Computed values

With DFT-r2SCAN, we obtain for the C–H complex (Cᵢ–Hᵢ) in 4H-carborundum (P6₃mc, No. 186) (4H polytype, charge +1, Cs symmetry, local vibrational mode: the 4th highest of 6, a bend or wag of H across its bond to C) a fractional contribution of the defect's hydrogen atom to the kinetic energy of the mode of 0.95, a fractional contribution of the defect's carbon atom to the kinetic energy of the mode of 0.02 and an angle of the mode eigenvector to the crystallographic c axis at the defect's hydrogen atom of 90 degrees.